- C20H18 (space group P-1): r2SCAN+rVV10 ΔHf 0.05 eV per atom